DFT results

| crystal | space group | case | method | remark | result |
|---|---|---|---|---|---|
| zirconium mononitride (ZrN) | #225 | in shear on (001) along [110], other stresses relaxed | DFT (PBEsol) | the same calculation in r2SCAN missed its lab check | theoretical strength in shear τ_th (first local maximum of the Cauchy stress) 30.1 GPa |
| isolated slab of 6 cation layers cleaved from bulk rutile TiO2 (P42/mnm) along the (100) plane | - | 2×2 cell, with 1 × (O replaced by 2 F) on each face per 54 Å² cell | r²SCAN+rVV10 | not checked against measurements | surface stress σ_s parallel to the 5.90 Å side of the cell (+ tensile, − compressive) 1.26 N/m; τ_⊥ (surface stress normal to the 5.90 Å cell edge, tension positive) -0.21 N/m; unsigned shear surface stress along the cell's 5.90 Å side 0.01 N/m |